Calculated properties

Crystal, Symmetry, Functional, Enthalpy of formation [eV atom⁻¹]
Cd1 N2 Rb1 Y1, "P222, No. 16", optB88-vdW, -0.56